crystal & space group & theory & volume [Å^3/atom] \\
\hline
Sc₅RhGe₃ & P6₃/mcm & PBE & 19.5 \\
Na₂SiH₆ & Fm-3m & r2SCAN & 9.8 \\